monoclinic HfO2 (P21/c), B on Hf's site, in its lowest form at each charge
functional: hybrid DFT (HSE06)
remark: the supercell may bias an open shell's anisotropy; not checked against measurements
lowest principal value of the elastic dipole (positive if it expands the crystal) (charge 0): -1.3 eV
middle principal value of the elastic dipole (positive if it expands the crystal) (charge 0): 3.1 eV
highest principal value of the elastic dipole (positive if it expands the crystal) (charge 0): 4.5 eV

diamond-cubic Ge, substitutional W impurity, ground-state configuration in each charge state
functional: hybrid DFT (HSE06)
remark: the spin is unsure
lowest principal value of the elastic dipole (positive if it expands the crystal) (charge -1, Fermi level at the valence band top): 1.5 eV
middle principal value of the elastic dipole (positive if it expands the crystal) (charge -1, Fermi level at the valence band top): 1.5 eV
highest principal value of the elastic dipole (positive if it expands the crystal) (charge -1, Fermi level at the valence band top): 3.0 eV

HfZrO4 (Pc), vacancy of Hf, an ordered alloy, in its lowest form at each charge
functional: DD-r²SCAN
remark: not checked against measurements
lowest principal value of the elastic dipole (positive if it expands the crystal) (charge -2, Fermi level at the valence band top): -3.0 eV
middle principal value of the elastic dipole (positive if it expands the crystal) (charge -2, Fermi level at the valence band top): 8.8 eV
highest principal value of the elastic dipole (positive if it expands the crystal) (charge -2, Fermi level at the valence band top): 18.0 eV

c-BN, interstitial H atom, ground-state configuration in each charge state
functional: DD-r²SCAN
remark: not checked against measurements
lowest principal value of the elastic dipole (positive if it expands the crystal) (charge +1, Fermi level at the valence band top): 3.4 eV
middle principal value of the elastic dipole (positive if it expands the crystal) (charge +1, Fermi level at the valence band top): 5.6 eV
highest principal value of the elastic dipole (positive if it expands the crystal) (charge +1, Fermi level at the valence band top): 21.8 eV

Si-I, Si self-interstitial, ground-state configuration in each charge state
functional: DFT (r2SCAN)
lowest principal value of the elastic dipole (positive if it expands the crystal) (charge 0): 2.4 eV
middle principal value of the elastic dipole (positive if it expands the crystal) (charge 0): 5.7 eV
highest principal value of the elastic dipole (positive if it expands the crystal) (charge 0): 14.0 eV

4H-SiC, Y on the Si site, ground-state configuration in each charge state
functional: DD-r²SCAN
remark: not checked against measurements
lowest principal value of the elastic dipole (positive if it expands the crystal) (charge 0): 15.8 eV
middle principal value of the elastic dipole (positive if it expands the crystal) (charge 0): 22.1 eV
highest principal value of the elastic dipole (positive if it expands the crystal) (charge 0): 24.1 eV

cubic diamond (C), interstitial K atom, lowest-energy state along the hop path
functional: hybrid DFT (HSE06)
remark: a doubtful electronic state; the same calculation in r2SCAN missed its lab check
lowest principal value of the elastic dipole (positive if it expands the crystal) (charge +1, Fermi level at the valence band top): 18.2 eV
middle principal value of the elastic dipole (positive if it expands the crystal) (charge +1, Fermi level at the valence band top): 18.2 eV
highest principal value of the elastic dipole (positive if it expands the crystal) (charge +1, Fermi level at the valence band top): 119.6 eV

monoclinic ZrO2, Ni on the Zr site, ground-state configuration in each charge state
functional: hybrid DFT (HSE06)
remark: the supercell may bias an open shell's anisotropy; not checked against measurements
lowest principal value of the elastic dipole (positive if it expands the crystal) (charge -2, Fermi level at the valence band top): -3.6 eV
middle principal value of the elastic dipole (positive if it expands the crystal) (charge -2, Fermi level at the valence band top): -2.9 eV
highest principal value of the elastic dipole (positive if it expands the crystal) (charge -2, Fermi level at the valence band top): 6.7 eV

face-centered cubic Rh, Sn-vacancy complex, lowest-energy state along the hop path
functional: DFT (PBEsol)
remark: this method missed its lab check
lowest principal value of the elastic dipole (positive if it expands the crystal): -1.0 eV
middle principal value of the elastic dipole (positive if it expands the crystal): 1.6 eV
highest principal value of the elastic dipole (positive if it expands the crystal): 2.4 eV

theta-Al2O3, interstitial Li atom, lowest-energy state along the hop path
functional: DFT (PBEsol)
remark: not checked against measurements
lowest principal value of the elastic dipole (positive if it expands the crystal) (charge +1, Fermi level at the valence band top): 0.4 eV
middle principal value of the elastic dipole (positive if it expands the crystal) (charge +1, Fermi level at the valence band top): 6.7 eV
highest principal value of the elastic dipole (positive if it expands the crystal) (charge +1, Fermi level at the valence band top): 12.8 eV

hcp Co, Sn-vacancy complex, lowest-energy state along the hop path
functional: DFT (PBEsol)
remark: a rival form or path lies close; the same calculation in RPBE missed its lab check
lowest principal value of the elastic dipole (positive if it expands the crystal): 2.0 eV
middle principal value of the elastic dipole (positive if it expands the crystal): 7.8 eV
highest principal value of the elastic dipole (positive if it expands the crystal): 9.1 eV

zinc-blende SiGe (F-43m), interstitial Sb, an ordered alloy, in the lowest form on its migration path
functional: DFT (PBEsol)
remark: a rival form or path lies close; not checked against measurements
lowest principal value of the elastic dipole (positive if it expands the crystal) (charge -1, Fermi level at the valence band top): 4.6 eV
middle principal value of the elastic dipole (positive if it expands the crystal) (charge -1, Fermi level at the valence band top): 5.2 eV
highest principal value of the elastic dipole (positive if it expands the crystal) (charge -1, Fermi level at the valence band top): 26.5 eV

wurtzite AlN (P63mc), interstitial vanadium (V, which isn't a vacancy), in the lowest form on its migration path
functional: DFT (PBEsol)
remark: depends on the cell's size; a rival form or path lies close; the supercell may bias an open shell's anisotropy; not checked against measurements
lowest principal value of the elastic dipole (positive if it expands the crystal) (charge +2, Fermi level at the valence band top): 9.3 eV
middle principal value of the elastic dipole (positive if it expands the crystal) (charge +2, Fermi level at the valence band top): 9.3 eV
highest principal value of the elastic dipole (positive if it expands the crystal) (charge +2, Fermi level at the valence band top): 18.4 eV

alpha-MoSi2 (I4/mmm), Pt on Mo's site
functional: RPBE
remark: not checked against measurements
lowest principal value of the elastic dipole (positive if it expands the crystal): 0.1 eV
middle principal value of the elastic dipole (positive if it expands the crystal): 5.1 eV
highest principal value of the elastic dipole (positive if it expands the crystal): 5.1 eV

beta-Ga2O3 (C2/m), N on the O site adjacent to F on the O site, ground-state configuration in each charge state
functional: hybrid DFT (HSE06)
remark: not checked against measurements
lowest principal value of the elastic dipole (positive if it expands the crystal) (charge 0): 4.4 eV
middle principal value of the elastic dipole (positive if it expands the crystal) (charge 0): 5.2 eV
highest principal value of the elastic dipole (positive if it expands the crystal) (charge 0): 5.3 eV

alpha-quartz GeO2, interstitial H atom, lowest-energy state along the hop path
functional: DFT (PBEsol)
remark: a rival form or path lies close; not checked against measurements
lowest principal value of the elastic dipole (positive if it expands the crystal) (charge +1, Fermi level at the valence band top): -2.6 eV
middle principal value of the elastic dipole (positive if it expands the crystal) (charge +1, Fermi level at the valence band top): 0.7 eV
highest principal value of the elastic dipole (positive if it expands the crystal) (charge +1, Fermi level at the valence band top): 2.0 eV